{"formula": "TlGeI3", "sg": "R3m", "xc": "DFT-PBEsol", "hole mass (harmonic mean over directions) [m_e]": 0.074}